Relaxed structures from a DFT study of interstitial H near the interface of HfO2/SiO2 on Si(110)

They can include metastable forms and reference structures, such as a clean host or a free molecule. Learned potentials proposed many of the starting structures, and made any amorphous part.

A periodic cell (H5Hf34O130Si122, charge +1), relaxed in r2SCAN:
291
Lattice="10.8885 0 0 0 11.549 0 -0.6497 0.8591 35.8661" pbc="T T T"
Si 2.393 5.849 0.147
Si 8.012 5.995 0.242
Si 6.7 7.968 0.233
Si 2.537 9.863 0.231
Si 6.751 3.957 0.318
Si 1.175 7.908 0.301
Si 7.892 10.029 0.317
Si 2.574 2.132 0.442
Si 1.222 0.223 0.538
Si 6.488 0.37 0.506
Si 8.09 2.044 0.494
Si 1.096 3.938 0.51
Si 3.918 5.96 2.06
Si 5.348 4.067 2.249
Si 9.327 5.976 2.244
Si 5.297 7.905 2.159
Si 3.879 9.799 2.207
Si 9.32 9.847 2.249
Si 3.926 2.179 2.349
Si 10.716 7.911 2.264
Si 5.172 0.203 2.386
Si 10.755 0.165 2.429
Si 9.427 2.095 2.395
Si 10.685 4.052 2.42
Si 2.582 5.984 4.091
Si 6.61 7.89 4.138
Si 6.633 0.183 4.227
Si 7.978 2.116 4.238
Si 2.536 2.156 4.24
Si 6.654 4.07 4.203
Si 8.002 5.993 4.184
Si 1.181 7.889 4.19
Si 2.559 9.791 4.18
Si 7.986 9.805 4.193
Si 1.241 0.184 4.279
Si 1.199 4.086 4.28
Si 5.272 0.198 6.136
Si 10.717 0.191 6.136
Si 3.929 2.136 6.129
Si 5.278 4.065 6.111
Si 3.904 5.978 6.073
Si 9.355 5.985 6.114
Si 5.272 7.888 6.073
Si 10.733 7.892 6.131
Si 3.929 9.812 6.109
Si 9.352 9.809 6.129
Si 9.361 2.128 6.16
Si 10.717 4.066 6.196
Si 1.236 0.199 7.998
Si 2.572 2.14 8.048
Si 6.627 4.059 8.04
Si 7.988 5.983 8.021
Si 1.22 7.897 8.045
Si 6.61 7.884 7.999
Si 2.573 9.814 8.048
Si 6.62 0.205 8.062
Si 7.982 2.137 8.083
Si 1.202 4.051 8.12
Si 2.575 5.962 8.051
Si 7.966 9.808 8.051
Si 10.638 11.728 9.779
Si 9.403 5.995 9.893
Si -0.148 7.921 9.949
Si 5.266 7.865 9.931
Si 3.892 2.147 9.995
Si 9.371 2.147 10.006
Si 5.314 4.033 9.994
Si 3.911 5.928 10.018
Si 3.946 9.816 9.986
Si 9.322 9.805 9.982
Si 5.273 11.764 9.996
Si -0.164 4.082 10.055
Si 0.853 0.539 11.727
Si 2.379 2.278 11.826
Si 6.843 4.022 11.811
Si 8.101 5.987 11.801
Si 6.719 7.864 11.759
Si 1.201 7.818 11.879
Si 6.655 11.77 11.889
Si 8.098 2.061 11.999
Si 2.567 5.942 11.995
Si 2.736 9.561 12.009
Si 8.024 9.824 11.962
Si 0.996 4.128 12.134
H 1.842 10.875 12.093
Si 5.358 4.069 13.539
Si 5.124 0.436 13.641
Si 3.791 2.328 13.62
Si 5.466 7.944 13.695
Si 4.078 5.992 13.823
Si 9.269 6.018 13.824
Si -0.067 7.791 13.823
Si 4.201 9.865 13.83
Si -0.199 11.772 13.76
Si 9.499 9.699 13.857
Si 9.167 1.946 14.168
Si 10.432 4.02 14.182
O 1.233 11.884 14.624
H 5.803 0.742 14.903
H 8.267 6.234 14.904
O 6.474 8.285 14.938
O 3.246 2.784 15.134
O 5.61 3.919 15.205
O 0.866 7.801 15.203
O 3.504 5.471 15.306
O 8.806 9.359 15.318
O 8.177 1.525 15.43
O 3.967 9.591 15.434
O 0.269 4.251 15.663
Si 4.088 4.019 15.868
Si 7.313 9.228 15.952
O 6.849 10.786 16.068
Si 1.292 11.551 16.205
O 0.466 10.167 16.336
Si 7.585 0.582 16.648
Si 0.932 8.637 16.586
O 2.762 11.356 16.827
Si 3.478 9.902 16.93
O 0.549 1.152 16.996
Si -0.119 4.511 17.209
O 2.417 8.702 17.227
O 4.035 3.905 17.448
O 9.41 5.391 17.351
O 7.196 8.507 17.367
O 6.486 1.383 17.547
O 8.777 11.651 17.633
O -0.072 8.06 17.678
O 10.429 3.16 18.02
O 1.071 5.271 17.998
O 4.54 9.954 18.141
Si 0.49 1.922 18.399
O 7.051 5.896 18.626
Si 8.64 5.761 18.707
O 1.942 2.31 19.015
Si 6.494 1.798 19.129
O 8.986 7.334 19.168
Hf 6.851 7.938 19.208
Si 10.477 8.019 19.243
O 7.291 3.166 19.329
Hf 3.648 3.722 19.38
Hf 9.109 11.141 19.509
O -0.108 1.003 19.625
Si 1.259 5.564 19.609
O 4.775 7.915 19.673
Si 4.233 9.492 19.694
O 4.99 2.056 19.77
O 2.844 5.592 19.847
O 7.711 9.628 19.894
O 7.251 0.615 19.987
O 0.603 7.011 19.981
O 10.376 9.46 19.971
O 8.995 4.981 20.081
O 2.733 9.818 20.139
O 0.579 4.385 20.471
O 5.026 4.786 20.511
Hf 7.001 4.548 20.73
O 5.234 10.119 20.793
O 6.714 6.723 21.011
Hf 1.613 1.463 21.084
O 2.99 2.968 21.154
Hf 4.493 6.646 21.436
O 9.039 11.301 21.539
Hf 6.919 10.774 21.644
O 3.179 12.039 21.804
Hf 10.101 4.664 21.928
Hf 4.587 2.116 22.007
O 3.092 7.973 22.022
O 0.725 11.206 21.995
O 6.395 3.062 22.059
O 9.555 7.446 22.083
Hf 10.002 9.438 22.239
Hf 2.492 10.003 22.159
O 8.081 5.029 22.53
O 7.81 9.211 22.608
O 5.656 12.021 22.64
O 9.449 2.878 22.683
O 1.017 2.171 22.83
O 3.404 5.579 22.803
Hf 7.748 7.127 22.818
O 0.525 5.549 22.996
O 0.951 8.786 22.955
O 5.616 7.408 23.103
Hf 10.142 0.887 23.239
Hf 1.785 6.982 23.464
O 3.757 2.901 23.738
Hf 7.583 2.916 23.753
O 3.787 10.025 23.77
O 8.23 0.977 23.883
O 9.799 10.497 23.898
O 5.985 4.691 24.445
Hf 4.019 4.845 24.548
Hf 4.889 8.497 24.629
O 6.297 10.132 24.618
Hf 4.973 11.683 24.591
O 6.052 1.885 24.797
Hf 1.908 2.305 24.753
O 8.346 6.738 24.754
O 3.341 7.127 24.836
O 0.186 1.159 25.016
O 3.131 0.776 25.262
O 2.08 4.288 25.278
O 0.691 6.818 25.362
Hf 8.283 10.542 25.413
O 7.967 3.525 25.648
Hf 7.159 5.452 26.017
O 5.871 7.088 26
O 9.729 9.229 26.01
Hf 9.804 7.348 26.127
O 8.871 12.039 26.487
O 4.523 9.246 26.605
O 5.279 11.813 26.644
Hf 6.453 2.349 26.744
O 3.893 5.424 26.655
Hf 1.747 5.687 26.816
O 1.599 2.054 26.889
O 7.376 9.824 27.069
Hf -0.106 12.073 27.054
O 4.403 2.572 27.179
O 8.582 6.149 27.336
Hf 3.258 0.801 27.416
O 6.235 4.283 27.403
O 1.742 10.845 27.379
Hf 4.468 7.346 27.467
O 0.141 4.667 27.569
O 2.456 7.559 27.609
Hf 5.741 10.21 27.931
O -0.109 7.408 27.986
Hf 1.124 9.048 28.262
Hf 4.398 4.183 28.417
O 6.804 1.662 28.532
O -0.428 1.754 28.495
O 2.458 4.564 28.481
O -0.507 10.453 28.464
Hf 1.038 3.047 28.703
O 5.363 8.506 28.948
Hf 9.772 5.673 28.98
O 4.905 6.061 29.033
O 4.3 11.441 29.02
O 2.638 1.839 29.264
O 8.023 11.298 29.64
O 8.252 4.627 29.735
Si 9.486 10.629 29.813
Si 7.304 1.165 29.973
O 0.192 4.338 30.135
O 1.734 8.981 30.076
O 4.692 3.295 30.304
O 9.165 9.154 30.286
Hf 4.107 1.143 30.593
O 8.345 2.192 30.634
Hf 5.354 7.213 30.642
O 9.755 6.74 30.652
O 6.031 0.914 30.93
O -0.492 11.451 30.863
Si 8.171 3.743 31.077
O 7.223 7.506 31.061
Si 8.781 7.893 31.193
O 3.99 8.401 31.378
Si 2.394 8.483 31.485
O 0.421 2.296 31.624
Si 0.05 3.883 31.701
Si 5.19 4.042 31.705
O 4.816 5.587 31.716
O 6.787 3.899 31.89
O 1.799 7.025 31.877
Si -0.234 0.878 32.107
O 9.391 4.077 32.119
O 3.276 11.764 32.112
O 1.104 4.643 32.663
O 9.013 8.36 32.73
O 1.984 9.488 32.675
O 4.416 3.083 32.793
O 9.269 1.102 32.91
Si 2.266 11.013 33.124
O 0.84 11.765 33.104
Si 1.292 6.188 33.151
O -0.169 6.632 33.654
Si 9.585 7.689 34.057
Si 4.34 3.047 34.419
O 2.28 6.404 34.447
Si 8.951 1.15 34.48
O 2.746 10.944 34.689
O 8.123 2.488 34.896
O 2.796 3.059 34.9
O 5.098 4.399 34.929
O 8.42 6.891 34.85
H 5.136 8.804 34.917
O 8.177 11.326 34.888
O 5.018 1.681 34.99
O 10.246 8.84 34.991
O -0.524 1.272 35.219
H -0.51 4.621 35.247

A periodic cell (H5Hf34O130Si122, charge +1), relaxed in r2SCAN:
291
Lattice="10.8885 0 0 0 11.549 0 -0.6497 0.8591 35.8661" pbc="T T T"
Si 2.397 5.84 0.14
Si 8.015 5.984 0.239
Si 6.704 7.958 0.228
Si 2.541 9.853 0.224
Si 6.756 3.947 0.315
Si 1.178 7.898 0.294
Si 7.897 10.019 0.309
Si 2.577 2.122 0.439
Si 1.225 0.213 0.534
Si 6.492 0.36 0.497
Si 8.095 2.034 0.488
Si 1.1 3.929 0.508
Si 3.924 5.948 2.052
Si 5.353 4.055 2.246
Si 9.331 5.965 2.241
Si 5.302 7.893 2.154
Si 3.884 9.787 2.2
Si 9.324 9.836 2.241
Si 3.929 2.167 2.347
Si 10.72 7.9 2.259
Si 5.176 0.192 2.377
Si 10.758 0.155 2.425
Si 9.431 2.084 2.39
Si 10.689 4.041 2.418
Si 2.59 5.971 4.084
Si 6.614 7.879 4.133
Si 6.636 0.173 4.218
Si 2.539 2.144 4.239
Si 7.982 2.105 4.234
Si 6.658 4.058 4.202
Si 8.006 5.981 4.181
Si 1.189 7.875 4.182
Si 2.563 9.782 4.173
Si 7.99 9.794 4.185
Si 1.243 0.172 4.276
Si 1.205 4.075 4.279
Si 5.277 0.188 6.128
Si 10.722 0.178 6.134
Si 3.929 2.126 6.132
Si 5.282 4.051 6.112
Si 3.911 5.968 6.066
Si 9.359 5.975 6.112
Si 5.271 7.884 6.065
Si 10.744 7.877 6.124
Si 3.929 9.804 6.102
Si 9.365 9.791 6.114
Si 9.369 2.115 6.154
Si 10.723 4.053 6.196
Si 6.637 4.036 8.039
Si 2.578 5.958 8.04
Si 7.968 5.981 8.002
Si 1.223 7.895 8.044
Si 6.597 7.883 7.995
Si 2.586 9.808 8.048
Si 7.987 9.785 8.035
Si 1.225 11.725 8.008
Si 6.656 11.726 8.031
Si 2.567 2.114 8.055
Si 8.007 2.118 8.086
Si 1.211 4.047 8.125
Si 10.69 11.73 9.841
Si 9.363 6.042 9.879
Si 5.255 7.864 9.933
Si 3.972 2.072 9.95
Si 9.398 2.128 10.014
Si 5.324 4.01 9.997
Si 10.661 4.124 10.014
Si 3.923 5.907 9.995
Si -0.143 7.929 9.953
Si 3.911 9.797 10.018
Si 9.337 9.822 9.969
Si 5.319 11.689 9.955
H 1.475 2.976 11.385
Si 1.081 11.617 11.744
Si 2.537 1.883 11.817
Si 6.852 4.017 11.813
Si 8.079 6 11.801
Si 6.694 7.879 11.772
Si 1.224 7.838 11.872
Si 6.67 11.762 11.869
Si 8.107 2.054 11.985
Si 2.589 5.953 11.973
Si 2.536 9.785 11.975
Si 8.038 9.817 11.953
Si 0.882 4.279 12.14
Si 5.374 4.142 13.542
Si 5.122 0.465 13.6
Si 3.818 2.408 13.617
Si 5.391 8.03 13.676
Si -0.124 11.701 13.724
Si 4.07 6.043 13.823
Si 9.276 6.007 13.809
Si -0.062 7.78 13.807
Si 4.094 9.936 13.771
Si 9.493 9.68 13.864
Si 9.211 1.875 14.118
Si 10.404 3.979 14.203
O 1.253 11.871 14.666
H 5.793 0.777 14.869
H 8.285 6.193 14.906
O 6.387 8.325 14.94
O 3.238 2.827 15.12
O 5.605 3.959 15.207
O 0.862 7.794 15.194
O 3.493 5.508 15.3
O 8.768 9.324 15.304
O 8.227 1.478 15.394
O 3.881 9.71 15.393
O 0.249 4.229 15.669
Si 4.08 4.059 15.864
Si 7.274 9.231 15.942
O 6.835 10.796 16.055
Si 1.26 11.543 16.246
O 0.444 10.151 16.361
Si 7.603 0.574 16.629
Si 0.934 8.622 16.581
Si 3.456 9.922 16.923
O 2.706 11.364 16.93
O 0.496 1.157 16.999
Si -0.135 4.505 17.217
O 2.427 8.688 17.202
O 9.399 5.391 17.343
O 4.024 3.929 17.441
O 7.168 8.507 17.357
O 6.519 1.405 17.521
O 8.779 11.627 17.622
O -0.053 8.026 17.679
O 10.406 3.164 18.037
O 1.062 5.262 17.998
O 4.54 9.942 18.118
Si 0.471 1.925 18.404
O 7.043 5.894 18.619
Si 8.632 5.763 18.701
O 1.929 2.31 19.004
Si 6.503 1.8 19.11
O 8.979 7.336 19.154
Hf 6.843 7.937 19.198
Si 10.477 8.007 19.239
O 7.299 3.167 19.326
Hf 3.646 3.717 19.372
Hf 9.109 11.13 19.5
O -0.117 1.002 19.631
Si 1.251 5.552 19.611
O 4.995 2.056 19.745
O 4.767 7.908 19.661
Si 4.229 9.487 19.673
O 2.836 5.584 19.844
O 7.712 9.622 19.886
O 7.252 0.61 19.967
O 0.589 6.993 19.989
O 10.379 9.451 19.962
O 8.992 4.987 20.077
O 2.731 9.811 20.125
O 0.573 4.369 20.471
O 5.022 4.781 20.501
Hf 6.997 4.546 20.725
O 5.235 10.114 20.768
O 6.707 6.72 21.004
Hf 1.609 1.457 21.075
O 2.99 2.958 21.142
Hf 4.488 6.642 21.427
O 9.034 11.294 21.53
Hf 6.916 10.768 21.629
O 3.177 12.031 21.79
Hf 10.094 4.664 21.923
Hf 4.586 2.108 21.995
O 6.391 3.056 22.05
O 3.086 7.966 22.012
O 0.722 11.199 21.986
O 9.548 7.441 22.079
Hf 2.489 9.996 22.145
Hf 9.998 9.432 22.232
O 8.073 5.025 22.524
O 7.803 9.207 22.599
O 5.654 12.012 22.628
O 9.447 2.877 22.679
O 1.015 2.163 22.822
O 3.401 5.573 22.794
Hf 7.74 7.123 22.813
O 0.946 8.78 22.947
O 0.522 5.544 22.99
O 5.609 7.402 23.096
Hf 10.137 0.882 23.231
Hf 1.781 6.977 23.457
O 3.756 2.892 23.725
Hf 7.578 2.912 23.746
O 3.784 10.018 23.758
O 8.226 0.974 23.873
O 9.795 10.492 23.889
O 5.983 4.682 24.438
Hf 4.016 4.838 24.538
Hf 4.884 8.492 24.622
O 6.291 10.125 24.613
Hf 4.97 11.678 24.581
Hf 1.905 2.297 24.744
O 8.341 6.73 24.748
O 6.049 1.877 24.79
O 3.337 7.12 24.828
O 0.183 1.153 25.007
O 3.128 0.769 25.253
O 2.079 4.28 25.268
O 0.687 6.811 25.355
Hf 8.278 10.534 25.406
O 7.964 3.519 25.641
Hf 7.154 5.445 26.011
O 5.867 7.081 25.992
O 9.722 9.22 26
Hf 9.8 7.34 26.12
O 8.868 12.032 26.477
O 3.892 5.415 26.646
O 4.517 9.238 26.597
O 5.273 11.805 26.635
Hf 6.451 2.34 26.737
Hf 1.746 5.678 26.806
O 1.597 2.047 26.88
Hf -0.109 12.066 27.045
O 7.372 9.819 27.064
O 4.402 2.564 27.172
O 8.578 6.141 27.329
Hf 3.254 0.793 27.408
O 6.233 4.274 27.397
O 1.739 10.838 27.37
Hf 4.463 7.338 27.459
O 0.139 4.661 27.56
O 2.452 7.549 27.601
Hf 5.736 10.203 27.923
O -0.115 7.404 27.98
Hf 1.122 9.041 28.255
Hf 4.395 4.176 28.41
O 6.805 1.646 28.522
O -0.431 1.748 28.486
O 2.456 4.556 28.472
O -0.509 10.446 28.455
Hf 1.036 3.04 28.695
O 5.359 8.499 28.939
Hf 9.77 5.666 28.973
O 4.902 6.053 29.024
O 4.296 11.434 29.012
O 2.636 1.832 29.256
O 8.024 11.287 29.64
O 8.251 4.62 29.727
Si 9.49 10.623 29.808
Si 7.304 1.155 29.965
O 0.191 4.332 30.126
O 1.734 8.973 30.068
O 4.691 3.288 30.297
O 9.177 9.148 30.287
Hf 4.105 1.136 30.585
O 8.343 2.185 30.624
O 9.754 6.731 30.647
Hf 5.355 7.207 30.633
O 6.03 0.907 30.921
O -0.487 11.449 30.853
O 7.223 7.505 31.047
Si 8.17 3.735 31.069
Si 8.782 7.886 31.188
O 3.99 8.394 31.37
Si 2.395 8.475 31.477
O 0.424 2.29 31.616
Si 0.051 3.876 31.693
Si 5.19 4.035 31.698
O 4.818 5.581 31.708
O 6.787 3.89 31.883
O 1.801 7.018 31.87
Si -0.231 0.872 32.099
O 9.391 4.068 32.111
O 3.279 11.756 32.105
O 1.105 4.635 32.654
O 9.007 8.346 32.727
O 1.985 9.481 32.667
O 4.415 3.078 32.788
O 9.273 1.095 32.903
Si 1.295 6.18 33.143
Si 2.268 11.005 33.117
O 0.843 11.759 33.096
O -0.167 6.624 33.647
Si 9.587 7.678 34.053
Si 4.343 3.039 34.414
O 2.283 6.394 34.44
Si 8.956 1.141 34.473
O 2.748 10.935 34.681
O 8.426 6.877 34.85
O 8.128 2.479 34.891
O 2.8 3.05 34.898
O 5.102 4.391 34.925
H 5.139 8.792 34.913
O 8.18 11.316 34.879
O 5.023 1.673 34.981
O 10.249 8.83 34.985
O -0.52 1.259 35.214
H -0.508 4.611 35.247

A periodic cell (H5Hf34O130Si122, charge +1), relaxed in r2SCAN:
291
Lattice="10.8885 0 0 0 11.549 0 -0.6497 0.8591 35.8661" pbc="T T T"
Si 2.401 5.846 0.139
Si 8.019 5.99 0.237
Si 6.71 7.965 0.222
Si 2.543 9.86 0.222
Si 6.758 3.953 0.314
Si 1.182 7.904 0.296
Si 7.902 10.025 0.309
Si 2.581 2.129 0.438
Si 1.228 0.22 0.534
Si 6.497 0.366 0.495
Si 8.098 2.041 0.486
Si 1.104 3.935 0.502
Si 3.928 5.957 2.05
Si 5.306 7.901 2.147
Si 5.356 4.064 2.244
Si 9.336 5.971 2.239
Si 3.89 9.795 2.192
Si 9.33 9.843 2.242
Si 3.934 2.175 2.343
Si 10.725 7.906 2.261
Si 5.18 0.2 2.373
Si 10.763 0.162 2.427
Si 9.437 2.092 2.386
Si 10.695 4.049 2.413
Si 2.596 5.98 4.083
Si 6.62 7.886 4.124
Si 6.644 0.182 4.209
Si 7.987 2.116 4.228
Si 2.547 2.153 4.235
Si 6.662 4.067 4.199
Si 8.011 5.988 4.179
Si 1.192 7.882 4.186
Si 2.565 9.788 4.159
Si 7.995 9.801 4.185
Si 1.25 0.182 4.278
Si 1.213 4.084 4.271
Si 5.284 0.202 6.116
Si 10.724 0.192 6.134
Si 3.934 2.136 6.128
Si 9.376 2.133 6.145
Si 5.291 4.059 6.111
Si 3.914 5.971 6.067
Si 9.368 5.978 6.107
Si 5.283 7.879 6.059
Si 10.742 7.887 6.127
Si 3.948 9.809 6.075
Si 9.366 9.807 6.117
Si 10.735 4.064 6.186
Si 1.217 0.209 8.015
Si 6.668 0.217 8.013
Si 2.576 2.135 8.05
Si 6.636 4.05 8.045
Si 2.581 5.953 8.043
Si 8.01 5.966 8.02
Si 6.645 7.874 7.968
Si 2.545 9.819 7.985
Si 7.989 9.807 8.042
Si 8.024 2.145 8.08
Si 1.202 4.048 8.123
Si 1.219 7.881 8.051
Si 4.127 9.825 9.712
Si 5.332 0.265 9.945
Si 9.408 5.992 9.907
Si 5.308 7.82 9.903
Si 10.687 11.719 9.856
Si 3.88 2.145 10.007
Si 9.401 2.124 10.013
Si 5.313 4.027 10
Si 3.901 5.921 10.016
Si -0.148 7.921 9.961
Si 9.338 9.813 9.976
Si -0.16 4.072 10.065
H 3.459 9.828 11.204
Si 6.847 4.019 11.812
Si 8.086 5.995 11.809
Si 6.697 7.879 11.774
Si 1.065 11.785 11.771
Si 2.369 2.182 11.853
Si 1.183 7.819 11.904
Si 6.672 11.761 11.864
Si 8.107 2.058 11.99
Si 2.557 5.94 11.998
Si 8.036 9.816 11.957
Si 1.018 4.079 12.131
Si 2.285 9.848 12.304
Si 5.37 4.095 13.544
Si 5.133 0.446 13.602
Si 3.819 2.349 13.609
Si 5.371 7.997 13.674
Si -0.162 11.733 13.741
Si 4.067 6 13.822
Si 9.246 5.986 13.84
Si -0.105 7.764 13.841
Si 9.486 9.69 13.88
Si 4.105 9.927 13.857
Si 9.195 1.913 14.146
Si 10.437 3.995 14.178
O 1.228 11.869 14.677
H 5.872 0.699 14.839
H 8.233 6.187 14.913
O 6.407 8.352 14.893
O 3.266 2.783 15.13
O 5.618 3.942 15.21
O 0.854 7.8 15.207
O 3.495 5.471 15.302
O 8.764 9.346 15.325
O 8.208 1.497 15.417
O 4.007 9.714 15.482
O 0.256 4.235 15.668
Si 4.092 4.024 15.866
Si 7.263 9.237 15.943
O 6.834 10.799 16.095
Si 1.25 11.545 16.257
O 0.439 10.151 16.379
Si 7.595 0.587 16.65
Si 0.937 8.626 16.596
O 2.704 11.368 16.922
O 0.489 1.155 17.016
Si 3.47 9.939 16.971
Si -0.137 4.508 17.212
O 2.436 8.7 17.204
O 9.396 5.395 17.345
O 7.131 8.485 17.343
O 4.032 3.911 17.447
O 6.505 1.409 17.541
O 8.777 11.648 17.643
O -0.04 8.025 17.698
O 10.401 3.169 18.038
O 1.055 5.263 18.005
O 4.533 9.977 18.18
Si 0.46 1.93 18.416
O 7.038 5.888 18.629
Si 8.629 5.763 18.703
O 1.922 2.312 19.014
Si 6.495 1.802 19.129
O 8.969 7.342 19.149
Hf 6.831 7.934 19.197
O 7.3 3.163 19.345
Si 10.468 8.007 19.253
Hf 3.64 3.723 19.376
Hf 9.097 11.133 19.515
O -0.129 1.011 19.647
Si 1.242 5.549 19.617
O 4.758 7.911 19.675
Si 4.218 9.488 19.719
O 4.988 2.061 19.763
O 2.827 5.586 19.85
O 7.686 9.624 19.887
O 7.235 0.607 19.986
O 0.573 6.986 20.006
O 10.363 9.451 19.974
O 8.99 4.995 20.082
O 2.712 9.81 20.149
O 0.569 4.363 20.478
O 5.017 4.788 20.506
Hf 6.993 4.553 20.73
O 5.209 10.099 20.833
O 6.703 6.727 21.01
Hf 1.603 1.466 21.085
O 2.984 2.966 21.15
Hf 4.486 6.645 21.44
O 9.027 11.295 21.543
Hf 6.906 10.769 21.649
O 3.169 12.039 21.806
Hf 10.092 4.666 21.929
Hf 4.58 2.117 22.003
O 3.086 7.973 22.03
O 0.715 11.206 22
O 6.384 3.067 22.061
O 9.547 7.446 22.086
Hf 9.994 9.437 22.245
Hf 2.482 10.005 22.167
O 8.071 5.029 22.529
O 7.804 9.21 22.612
O 5.651 12.025 22.641
O 9.44 2.88 22.686
O 1.009 2.173 22.832
O 3.397 5.576 22.804
Hf 7.738 7.126 22.819
O 0.519 5.548 22.996
O 0.942 8.785 22.961
O 5.608 7.403 23.108
Hf 10.133 0.888 23.241
Hf 1.778 6.98 23.466
O 3.752 2.9 23.736
Hf 7.574 2.917 23.753
O 3.778 10.026 23.779
O 8.221 0.977 23.884
O 9.792 10.499 23.902
O 5.981 4.689 24.447
Hf 4.015 4.844 24.548
Hf 4.881 8.497 24.63
O 6.289 10.133 24.617
Hf 4.966 11.685 24.59
O 6.045 1.886 24.801
Hf 1.901 2.307 24.751
O 8.341 6.734 24.755
O 3.335 7.124 24.838
O 0.18 1.16 25.016
O 3.124 0.778 25.261
O 2.076 4.288 25.278
O 0.686 6.817 25.363
Hf 8.275 10.544 25.413
O 7.963 3.525 25.648
Hf 7.154 5.452 26.018
O 5.867 7.088 26.001
O 9.718 9.226 26.01
Hf 9.798 7.346 26.126
O 8.865 12.04 26.487
O 4.516 9.243 26.605
O 5.27 11.811 26.643
Hf 6.452 2.348 26.745
O 3.891 5.421 26.655
Hf 1.744 5.686 26.814
O 1.594 2.055 26.889
O 7.37 9.828 27.071
Hf -0.112 12.074 27.052
O 4.401 2.571 27.179
O 8.577 6.149 27.337
Hf 3.253 0.802 27.414
O 6.233 4.281 27.406
O 1.738 10.846 27.376
Hf 4.464 7.344 27.467
O 0.137 4.668 27.567
O 2.452 7.557 27.608
Hf 5.733 10.21 27.93
O -0.114 7.409 27.986
Hf 1.122 9.048 28.259
Hf 4.394 4.183 28.415
O 6.802 1.652 28.53
O -0.432 1.754 28.496
O 2.454 4.565 28.481
O -0.509 10.452 28.46
Hf 1.035 3.047 28.701
O 5.36 8.505 28.948
Hf 9.771 5.674 28.978
O 4.903 6.06 29.033
O 4.295 11.441 29.02
O 2.637 1.842 29.263
O 8.026 11.296 29.648
O 8.252 4.628 29.735
Si 9.49 10.629 29.813
Si 7.305 1.163 29.973
O 0.19 4.339 30.133
O 1.736 8.982 30.072
O 4.695 3.295 30.301
O 9.173 9.154 30.29
Hf 4.107 1.145 30.59
O 8.344 2.193 30.631
Hf 5.356 7.214 30.64
O 9.756 6.738 30.654
O 6.031 0.913 30.93
O -0.483 11.451 30.858
Si 8.172 3.743 31.076
O 7.224 7.51 31.057
Si 8.782 7.893 31.192
O 3.992 8.402 31.377
Si 2.397 8.483 31.48
O 0.426 2.296 31.62
Si 0.052 3.883 31.698
Si 5.192 4.043 31.702
O 4.818 5.588 31.716
O 6.788 3.899 31.891
O 1.803 7.024 31.869
Si -0.227 0.878 32.102
O 9.393 4.074 32.118
O 3.279 11.761 32.107
O 1.108 4.641 32.659
O 9.012 8.357 32.731
O 1.982 9.486 32.671
O 4.417 3.082 32.788
O 9.276 1.101 32.904
Si 1.299 6.187 33.143
Si 2.268 11.011 33.118
O 0.844 11.766 33.102
O -0.161 6.634 33.65
Si 9.59 7.686 34.055
Si 4.346 3.043 34.413
O 2.288 6.402 34.44
Si 8.958 1.149 34.474
O 2.752 10.94 34.682
O 8.429 6.881 34.848
O 8.129 2.487 34.889
O 2.803 3.053 34.898
O 5.104 4.395 34.925
H 5.149 8.8 34.905
O 8.186 11.323 34.881
O 5.028 1.677 34.979
O 10.248 8.836 34.991
O -0.519 1.272 35.217
H -0.502 4.615 35.239
